* O7P2Tc (P21): hybrid DFT (HSE06) theoretical E_gap 3.60 eV
* LiY2IrO6 (P21/c): DFT (r2SCAN) energy separation to the next valence band of the same spin 0.00 eV
* Cs2O13P3Sb3 (P-1): DFT (r2SCAN) number of electrons in occupied 5p states per Cs atom 6.0, occupied Cs 5p band center relative to the valence band maximum -6.56 eV, number of electrons in occupied 5s states per Sb atom 1.6, occupied Sb 5s band center relative to the valence band maximum -5.87 eV, number of electrons in occupied 5p states per Sb atom 1.5, occupied Sb 5p band center relative to the valence band maximum -3.96 eV
* Ca5PbS6 (C2/m): DFT (r2SCAN) energy spacing of the two uppermost valence bands 0.39 eV
* K2F13 (P-1): DFT (r2SCAN) nearest-neighbour F–F distance 1.41 Å, dNN(K–F) 2.67 Å
* zinc indium chromium chloride (ZnIn2CrCl6) (Cm): r2SCAN+U+rVV10 total magnetic moment per atom 0.00 Bohr magnetons per atom
* F5Fe3O (Cmmm): r2SCAN+U shifted to the HSE06 gap theoretical absorption onset relative to the band gap 0.01 eV, energy at which direct absorption first reaches 10 per micrometre 2.90 eV, direct-transition absorption coefficient α(589 nm) 0.10 per μm, ideal solar cell efficiency for a 0.5 μm thick absorber with direct absorption only 11.8 %
* AgGaAl4S8 (P-42m): DFT (r2SCAN) Pugh ratio (K/G) 1.98, longitudinal acoustic velocity 4.99 km/s, transverse sound velocity 2.74 km/s, Debye sound velocity vD 3.06 km/s, θ_Debye 326 K, κ_min 0.75 W/m-K